{"compound": "surface step CH2CCH2* + O* → CH2CCH* + OH* on the (0001) face of ruthenium", "method": "harmonic transition-state theory on r2SCAN+rVV10//rev-vdW-DF2", "remark": "the same calculation in rev-vdW-DF2 missed its lab check on barriers", "log10 of the forward rate constant in s⁻¹ (200 °C, per site at unit coverages)": -2.3, "log10 of the forward rate constant in s⁻¹ (300 °C, per site at unit coverages)": 0.4, "log10 of the forward rate constant in s⁻¹ (400 °C, per site at unit coverages)": 2.3, "log10 of the backward rate constant in s⁻¹ (300 °C, per site at unit coverages)": 1.9}